monoclinic ZrO₂ (P2₁/c, No. 14), Au at an interstitial site; HSE06 hybrid DFT (remark: a further charge may be stable; a lower state may be missing; the carriers may be the host's own; this method missed its lab check); highest stable charge: 3 e
amorphous Al₂O₃ surface with an OH density of 7.2 nm⁻², MoO2Br2 adsorbed, 1.11 nm² surface unit cell, gas-phase pressure of 10 Pa; transition-state theory on optB88-vdW//r2SCAN+rVV10 (remark: not checked against measurements; includes a surface proton's move; one patch of a glass that a learned potential made; the slab has a lower form); log10 of the equilibrium fractional coverage by the intact molecule, ignoring reactions (250 °C): -0.2
gaseous SiCl3(OPh), name: trichloro(phenoxy)silane; ωB97M-V//ωB97X-D3(BJ); Cl 3p share of the extra electron's orbital in the relaxed anion: 38 %; Si 3s share of the extra electron's orbital in the relaxed anion: 29 %; Si 3p share of the extra electron's orbital in the relaxed anion: 24 %; share of the extra electron's orbital in the relaxed anion that lies outside the free atoms' occupied shells: 4 %; root-mean-square radius of the extra electron's orbital in the relaxed anion: 2.1 Å
gas-phase dissociative ionization e⁻ + InMe2(iBu) → InMe2⁺ + iBu + 2 e⁻; B2GP-PLYP-D3(BJ)//ωB97X-D3(BJ) (remark: not checked against measurements); thermochemical threshold energy at 0 K: 8.34 eV
non-crystalline In₂O₃, In atom (bonded to 5 O at 2.08 to 2.24 Å) (the higher in coupling of 2 such), melt-quench model no. 3, without defects; r2SCAN meta-GGA (remark: such values missed their lab check, which had only other elements; a learned potential made the glass); quadrupole coupling C_Q of ¹¹⁵In: 118 MHz; field-gradient asymmetry η: 0.17
the gas-phase reaction AsH2(tBu) → AsH + isobutane; transition-state theory on PBE0-D3(BJ) (remark: not checked against measurements; the products need a change of spin); log10 of the high-pressure rate constant in s⁻¹ (200 °C): -8.6; log10 of the high-pressure rate constant in s⁻¹ (300 °C): -4.8; log10 of the high-pressure rate constant in s⁻¹ (400 °C): -2.1
reaction Mo((CH3)3CN)2(N(CH3)2)2* → Mo((CH3)3CN)2(N(CH3)2)* + N(CH3)2* on Mo(110) precovered with 4.6 NH per nm², surface cell area 1.75 nm²; harmonic transition-state theory on RPBE//rev-vdW-DF2 (remark: may be too fast, as any rise to the separated fragments isn't counted; the reactant is unbound in this method, so this means little); log10 of the forward rate constant in s⁻¹ (200 °C): 10.0; log10 of the forward rate constant in s⁻¹ (300 °C): 10.6; log10 of the forward rate constant in s⁻¹ (400 °C): 11.0
TaN (P6̄m2, No. 187), Ag diffusing by the vacancy mechanism, substituting for Ta, as a complex with a vacant Ta site; RPBE on r2SCAN geometries (remark: not checked against measurements; activation energies built on it missed their lab check); migration barrier (within the (001) plane): 3.10 eV; upper bound on the migration barrier (in all three dimensions): 4.26 eV; top of the highest hop in which the guest moves (above the lowest guest-vacancy pair): 1.56 eV
clean Rh(111), N atom (bonded to 2 C and Zr) of intact adsorbed Zr(NMe2)4, surface concentration Γ = 1.01 nm⁻²; RPBE ΔSCF on r2SCAN+rVV10 geometries (remark: not checked against measurements; the hole is probably overscreened in this small cell; a charge-transfer final state, so the main line may lie higher); core-level N 1s binding-energy shift (relative to N bonded to 2 C and Zr in gaseous Zr(NMe2)4, after adding the adsorbate-free surface's work function): -0.01 eV
wurtzite-structure AlN with 33.3% of its cation sites occupied by Gd, (0001)-oriented film at +1% biaxial strain, single Al₃₂Gd₁₆N₄₈ special quasirandom structure, monodomain; DFT-LDA (remark: not checked against measurements); elastic constant C11: 240 GPa; elastic constant C12: 126 GPa; elastic constant C13: 120 GPa; elastic constant C33: 220 GPa; elastic constant C44: 73 GPa
thermal ALD of RuAl on Al-terminated RuAl(100) from Ru(chd)(CO)3, then Al(CH3CH(CH2)CH3)3, doses: 10 Pa for 2 s then 100 Pa for 10 s, with 5 s purges, chd: 1,3-cyclohexadiene; a mean-field microkinetic model on rev-vdW-DF2 (worse than guessing on published processes) (remark: this model missed its lab check; growth from the precursor alone may be false; the model has no sink for the precursor's carbon, so any that stays limits growth; no growth of RuAl, with solid Al2O3 favoured; that may be false, as this functional puts deposition too far uphill; the co-reactant alone keeps depositing its own metal; not yet steady); net Al growth per cycle (100 °C): 0.65 atoms/nm²; net Ru growth per cycle (100 °C): 0.00 atoms/nm²
c-BN, C substituting for N paired with a N vacancy, charge 0, atom: B with 1 C at 1.51 Å and 2 N at 1.52 Å, 1.5 Å from the defect; r2SCAN ΔSCF (remark: such values missed their lab check, which had only other elements); core-level B 1s binding-energy shift (relative to the perfect crystal): -1.39 eV; initial-state part of the B 1s shift (relative to the perfect crystal): -0.72 eV; final-state (screening) part of the B 1s shift (relative to the perfect crystal): -0.67 eV
[Cu(C₂H₄N₄)(H₂O)₂]+ in water, T-shaped, singlet, ligand bound by 1 ring N, protonated at ring N; ligand, in any protonation state: 3-amino-1,2,4-triazole; B3LYP-D4/C-PCM with no outer waters; O-H bond length of the most positive H: 0.971 Å; zero-point energy: 331.5 kJ/mol; coordination number of Cu: 3
a-InGaZnO₄ obtained at a quenching rate of 270 K ps⁻¹, Zn atom (neighbours O at 1.96, 1.99, 2.01 and 2.03 Å; H at 1.79 Å; nearest metal Ga at 3.06 Å; 1.79 Å from the defect) at interstitial H (charge 0; as H on metal; nearest metals Zn at 1.8 Å, Ga at 2.3 Å, Zn at 2.4 Å, Ga at 2.5 Å and Ga at 3.3 Å); r2SCAN meta-GGA (remark: a learned potential made the glass; the structure isn't a minimum in HSE06; the isotropic part lacks core polarization; this form is never the stable one in HSE06); isotropic ⁶⁷Zn hyperfine coupling: -12.2 MHz; principal ⁶⁷Zn hyperfine value (smallest in size): 5.1 MHz; principal ⁶⁷Zn hyperfine value (middle in size): -19.3 MHz; principal ⁶⁷Zn hyperfine value (largest in size): -22.4 MHz
TiSi₂ (Fddd, No. 70), interstitial N diffusion, in the [001] direction, where diffusion is slowest, indexed with a, b, c in order of increasing length; r2SCAN+rVV10 + harmonic transition-state theory on rescaled r2SCAN geometries and vibrations (remark: not checked against measurements); log10 of the diffusivity in m²/s (100 °C): -20.0; log10 of the diffusivity in m²/s (400 °C): -14.0; log10 of the diffusivity in m²/s (800 °C): -11.3; activation energy of diffusion (Arrhenius slope at 400 °C): 1.00 eV; log10 of the diffusion prefactor D0 in m²/s (400 °C): -6.6
reaction of [Cu(C₂H₆O₇P₂)(H₂O)₃] with H₂O in water to give [Cu(C₂H₅O₇P₂)(H₂O)₄]⁻ and H⁺, ligand, in any protonation state: 1-hydroxyethane-1,1-diphosphonate; r2SCAN-D4/SMD//B3LYP-D4 with 12 explicit outer waters (remark: the same calculation in ωB97M-V/SMD missed its lab check; the method's mean absolute error on like measurements is 2.6 log units); pKa at 25 °C: 3.6
amorphous mixed oxide of indium, gallium and zinc in the atomic proportions 1:3:6, Ga atom (bonded to 4 O; 3.98 Å from the defect) at an O vacancy holding one H (charge +1; as H on metal; the missing O was bonded to 1 Ga and 3 Zn; nearest metals Zn at 1.7 Å, Zn at 1.9 Å, Zn at 2.2 Å, Ga at 2.9 Å and Zn at 2.9 Å); r2SCAN meta-GGA (remark: such values missed their lab check; a learned potential made the glass); quadrupole coupling C_Q of ⁷¹Ga: -18.1 MHz; field-gradient asymmetry η: 0.28
all-amorphous Al₂O₃-on-In₃GaZn₂O₈ stack, mean line of the regular Ga atoms inside the amorphous In3GaZn2O8 in a stack; r2SCAN ΔSCF on HSE06 geometries (remark: one small model of the interface); difference of the Ga 2p binding energy from that of gaseous GaCl3 (the solid's counted from the valence band maximum of amorphous In3GaZn2O8, and the gas's from the vacuum level): -10.17 eV
Cu2O(100) with 5.6 bridging OH per nm² (a model of copper's native oxide), carrying the product of O-H* + Ru(PhEt)(Et-chd) → O-Ru(PhEt)(Et-chd·H)*, reaction Ru(PhEt)(Et-chd·H)* + H2 → RuH(PhEt)* + Et-chd·H2, 1.43 nm² surface unit cell, gas-phase pressure of 10 Pa; transition-state theory on rev-vdW-DF2//r2SCAN+rVV10 (remark: not checked against measurements; a lower path may exist; a spin crossing wasn't calculated; an unconfirmed saddle; its electronic state is in doubt; the path was followed in a higher electronic state; the saddle may be that of another motion; with estimated vibrations); log10 of the net rate per site in s⁻¹, ignoring competing reactions (150 °C): -8.1; log10 of the net rate per site in s⁻¹, ignoring competing reactions (250 °C): -5.8; log10 of the net rate per site in s⁻¹, ignoring competing reactions (350 °C): -4.2; log10 of the net rate per site in s⁻¹, ignoring competing reactions (450 °C): -3.1
otherwise H-covered GaN(0001), reaction GaH(g) + NH2* → NH(GaH2)* (insertion in a surface bond) at a surface Ga atom, H on three top atoms in four, a neighbouring Ga bears H, 1.05 nm² cell; r2SCAN+rVV10 (remark: the surface rearranged as it relaxed); Ga-N distance at the transition state (a bond that the reaction forms): 1.93 Å; Ga-H distance at the transition state (a bond that the reaction forms): 1.71 Å; N-H distance at the transition state (a bond that the reaction breaks): 1.55 Å; lower bound on the transition state's imaginary frequency: 1345 cm-1
gaseous BCl2(NEtMe), name: dichloro(ethylmethylamino)borane; r2SCAN-D4//ωB97X-D3(BJ) (remark: this method's mean absolute error is over its lab check's limit); vertical ionization energy: 9.09 eV
clean Si(100)-p(2×2) with buckled dimers, band of the C-H stretch of CH3 bonded to N (one mode per cell) at the reacting site after the step Hf(NEtMe)4 → Hf(NEtMe)3* + NEtMe*, cell area 1.2 nm²; DFT (PBEsol) (remark: not checked against measurements; the product may have lower forms); infrared intensity (per cell, field normal to the surface): 4.9 km/mol
reaction of HF with GeH₂(OH)(SiH₃) in water to give H₂ and GeHF(OH)(SiH₃), 1 mol dm⁻³ in pure water, undissociated forms, no explicit solvent; DLPNO-CCSD(T)/CBS//B3LYP-D4 plus ωB97M-V/SMD solvation (remark: checked against only a few measurements; the continuum hydrates HF too weakly); Gibbs energy of reaction at 25 °C: -44.7 kJ/mol
Sm-doped tetragonal (P42/nmc) Hf₀.₅Zr₀.₅O₂ with Sm on 18.8% of cation sites and compensating vacancies on 4.69% of O sites, no applied stress, one SQS realization with cell contents Hf₁₃Zr₁₃Sm₆O₆₁; DFT (PBEsol) (remark: not checked against measurements; the tetragonal cell is distorted, and is tetragonal only on average; nearer to cubic than to tetragonal); mean optical permittivity: 5.20